Simulation summary

Formula & Space group & System & Functional & Remark & Result \\
\hline
wurtzite BeO & No. 186 & boron–boron defect pair (B$_\text{Be}$–B$_\text{Be}$), charge 0, C1 symmetry, local vibrational mode: the 2nd highest of 2, shared by the defect's B and B & r2SCAN & may lie within the host's longitudinal optical band & share of the mode's kinetic energy (on the defect's B with the longer distance to its nearest O) 0.43; share of the mode's kinetic energy (on the defect's B with the shorter distance to its nearest O) 0.15; share of the mode's kinetic energy (on an O 1.50 Å from the defect's B) 0.07; share of the mode's kinetic energy (on an O 1.51 Å from the defect's B) 0.04; share of the mode's kinetic energy (on an O 1.40 Å from the defect's B) 0.04; angle of the motion from the c axis (for the defect's B with the longer distance to its nearest O) 76 degrees \\
A-type La$_{2}$O$_{3}$ & - & fluorine–silicon defect pair (F$_\text{O}$–Si$_\text{La}$), charge +2, at a 6-fold site of O, Cs symmetry, local vibrational mode: the 3rd highest of 4, mostly of atoms other than the defect's Si and F & r2SCAN & - & share of the mode's kinetic energy (on an O 1.68 Å from the defect's Si) 0.44; share of the mode's kinetic energy (on an O 1.65 Å from the defect's Si, the highest in share of 3 such) 0.17; share of the mode's kinetic energy (on an O 1.65 Å from the defect's Si, the 2nd highest in share of 3 such) 0.17; share of the mode's kinetic energy (on an O 1.65 Å from the defect's Si, the 3rd highest in share of 3 such) 0.17; share of the mode's kinetic energy (on the defect's Si) 0.04 \\
4H-SiC & - & scandium–oxygen defect pair (Sc$_\text{Si}$–O$_\text{i}$), 4H polytype, charge +1, C1 but nearly Cs symmetry, local vibrational mode: the 2nd highest of 2, mostly of atoms other than the defect's O & r2SCAN & the ground state's spin is unsure; may lie within the host's longitudinal optical band & share of the mode's kinetic energy (on a C 1.37 Å from the defect's O) 0.67; share of the mode's kinetic energy (on a nearby Si, the higher in share of 2 such) 0.10; share of the mode's kinetic energy (on a nearby Si, the lower in share of 2 such) 0.10 \\
alpha-quartz GeO2 & P3121 & Al on Ge's site next to interstitial H, charge 0, C1 symmetry, local vibrational mode: the 3rd highest of 6, in a phonon gap & r2SCAN & - & share of the mode's kinetic energy (on a nearby Ge, the lower in share of 2 such) 0.02; angle of the motion from the c axis (for the defect's H) 49 degrees \\
ordered Hf$_{0.5}$Zr$_{0.5}$O$_{2}$ & No. 7 & carbon–gallium defect pair (C$_\text{O}$–Ga$_\text{Hf}$), polar orthorhombic phase, Hf and Zr in alternate (001) planes, charge +1, at a 4-fold site of O, C1 symmetry, local vibrational mode: the highest of 2 & r2SCAN & - & share of the mode's kinetic energy (on the defect's C) 0.69; share of the mode's kinetic energy (on an O 1.45 Å from the defect's C) 0.21; share of the mode's kinetic energy (on an O 1.50 Å from the defect's C) 0.07 \\
wurtzite GaN & P63mc & S on N's site next to interstitial F, charge 0, Cs symmetry, local vibrational mode: the 3rd highest of 7, mostly of atoms other than the defect's F, in a phonon gap & r2SCAN & - & share of the mode's kinetic energy (on an N 2.34 Å from the defect's F) 0.32; share of the mode's kinetic energy (on an N 2.35 Å from the defect's F) 0.26; share of the mode's kinetic energy (on an S 2.35 Å from the defect's F) 0.06 \\
zincblende CdTe & - & sodium–hydrogen defect pair (Na$_\text{Cd}$–H$_\text{i}$), charge 0, C3v symmetry, local vibrational mode: the 3rd highest of 4, 2-fold degenerate & r2SCAN & - & share of the mode's kinetic energy (on the defect's Na) 0.75; share of the mode's kinetic energy (on a Te 3.00 Å from the defect's Na, the highest in share of 3 such) 0.05; share of the mode's kinetic energy (on a Te 3.00 Å from the defect's Na, the 2nd highest in share of 3 such) 0.05; share of the mode's kinetic energy (on a Te 3.00 Å from the defect's Na, the 3rd highest in share of 3 such) 0.05; share of the mode's kinetic energy (on a Cd 3.23 Å from the defect's Na, the highest in share of 3 such) 0.03; share of the mode's kinetic energy (on a Cd 3.23 Å from the defect's Na, the 2nd highest in share of 3 such) 0.03 \\
zincblende InP & No. 216 & phosphorus–phosphorus defect pair (P$_\text{In}$–P$_\text{In}$), charge +2, Cs symmetry, local vibrational mode: the 3rd highest of 12 found about its light atoms & r2SCAN & the defect has a further local mode, which wasn't calculated; further local modes may be missing; may depend on the cell's size and k-points & share of the mode's kinetic energy (on the defect's P with the shorter distance to its nearest P) 0.51; share of the mode's kinetic energy (on a P 2.23 Å from the defect's P) 0.10; share of the mode's kinetic energy (on a P 2.28 Å from the defect's P, the higher in share of 2 such) 0.10; share of the mode's kinetic energy (on a P 2.28 Å from the defect's P, the lower in share of 2 such) 0.10; share of the mode's kinetic energy (on a P 2.25 Å from the defect's P) 0.06; share of the mode's kinetic energy (on the defect's P with the longer distance to its nearest P) 0.04 \\
cubic Y$_{2}$O$_{3}$ & - & silicon–hydrogen defect pair (Si$_\text{Y}$–H$_\text{i}$), charge +2, C1 symmetry, local vibrational mode: the highest of 7, mainly a stretch of O-H & r2SCAN & - & share of the mode's kinetic energy (on the defect's H) 0.94; share of the mode's kinetic energy (on an O 0.99 Å from the defect's H) 0.06; angle of the motion from a ⟨111⟩ direction (for the defect's H) 12 degrees \\
2H-WSe$_{2}$ & No. 194 & oxygen–hydrogen defect pair (O$_\text{Se}$–H$_\text{i}$), 2H polytype, at the measured lattice, charge 0, C3v symmetry, local vibrational mode: the 4th highest of 4, 2-fold degenerate & r2SCAN & - & share of the mode's kinetic energy (on the defect's O) 0.77; share of the mode's kinetic energy (on the defect's H) 0.15; share of the mode's kinetic energy (on a W 2.19 Å from the defect's O, the higher in share of 2 such) 0.02; share of the mode's kinetic energy (on a W 2.19 Å from the defect's O, the lower in share of 2 such) 0.02 \\
cubic GaAs & - & silicon–tellurium defect pair (Si$_\text{As}$–Te$_\text{As}$), charge 0, Cs symmetry, local vibrational mode: the 3rd highest of 3, mainly a stretch of Ga-Si & r2SCAN & - & share of the mode's kinetic energy (on the defect's Si) 0.77; share of the mode's kinetic energy (on a Ga 2.37 Å from the defect's Si) 0.15; share of the mode's kinetic energy (on a Ga 2.35 Å from the defect's Si) 0.06; angle of the motion from a ⟨110⟩ direction (for the defect's Si) 15 degrees \\
zincblende AlAs & No. 216 & oxygen–oxygen defect pair (O$_\text{As}$–O$_\text{As}$), charge +2, C2v symmetry, local vibrational mode: the 2nd highest of 10 found about its light atoms, shared by the defect's O and O & r2SCAN & further local modes may be missing & share of the mode's kinetic energy (on the other of the defect's two O) 0.34; share of the mode's kinetic energy (on one of the defect's two O) 0.33; share of the mode's kinetic energy (on an Al 1.90 Å from the defect's O) 0.23; share of the mode's kinetic energy (on an Al 1.94 Å from the defect's O, the higher in share of 2 such) 0.02; share of the mode's kinetic energy (on an Al 1.94 Å from the defect's O, the lower in share of 2 such) 0.02; angle of the motion from a ⟨111⟩ direction (for the other of the defect's two O) 15 degrees \\
tungstenite (WS$_{2}$) & No. 194 & chlorine–hydrogen defect pair (Cl$_\text{S}$–H$_\text{i}$), 2H polytype, at the measured lattice, charge 0, Cs symmetry, local vibrational mode: the 6th highest of 6, mostly of atoms other than the defect's H, in a phonon gap & r2SCAN & - & share of the mode's kinetic energy (on a Cl 1.85 Å from the defect's H) 0.75 \\
ZrSiO4 & I41/amd & interstitial H next to interstitial H, charge 0, C2 symmetry, local vibrational mode: the highest of 2, mainly a stretch of H-H & r2SCAN & - & share of the mode's kinetic energy (on one of the defect's two H) 0.50; share of the mode's kinetic energy (on the other of the defect's two H) 0.50; angle of the motion from the c axis (for the other of the defect's two H) 20 degrees \\
zincblende GaP & - & nitrogen–vacancy defect pair (N$_\text{P}$–V$_\text{P}$), charge +1, C1 symmetry, local vibrational mode: the 2nd highest of 3 & r2SCAN & - & share of the mode's kinetic energy (on the defect's N) 0.90; angle of the motion from a ⟨110⟩ direction (for the defect's N) 2 degrees \\
wurtzite ZnO & No. 186 & nitrogen–sodium defect pair (N$_\text{O}$–Na$_\text{Zn}$), charge +4, C1 symmetry, local vibrational mode: the 4th highest of 5 found about its light atoms, mostly of atoms other than the defect's N, in a phonon gap & r2SCAN & further local modes may be missing & share of the mode's kinetic energy (on an O 1.27 Å from the defect's N) 0.35; share of the mode's kinetic energy (on a Na 2.67 Å from the defect's N) 0.27; share of the mode's kinetic energy (on the defect's N) 0.09; share of the mode's kinetic energy (on a nearby O) 0.07; share of the mode's kinetic energy (on an O 1.25 Å from the defect's N) 0.04 \\
diamond-cubic Ge & Fd-3m & Bi on Ge's site next to N on Ge's site, at the measured lattice, charge 0, C3v symmetry, local vibrational mode: the only one, 2-fold degenerate & r2SCAN & - & share of the mode's kinetic energy (on the defect's N) 0.92; share of the mode's kinetic energy (on a Ge 1.96 Å from the defect's N, the highest in share of 3 such) 0.03; share of the mode's kinetic energy (on a Ge 1.96 Å from the defect's N, the 2nd highest in share of 3 such) 0.03; share of the mode's kinetic energy (on a Ge 1.96 Å from the defect's N, the 3rd highest in share of 3 such) 0.03 \\
zinc-blende GaSb & F-43m & O on Sb's site, charge +1, C3v symmetry, local vibrational mode: the 3rd highest of 3, in a phonon gap & r2SCAN & - & share of the mode's kinetic energy (on the defect's O) 0.13; share of the mode's kinetic energy (on a Ga 2.03 Å from the defect's O, the highest in share of 3 such) 0.09; share of the mode's kinetic energy (on a Ga 2.03 Å from the defect's O, the 2nd highest in share of 3 such) 0.09; share of the mode's kinetic energy (on a Ga 2.03 Å from the defect's O, the 3rd highest in share of 3 such) 0.09 \\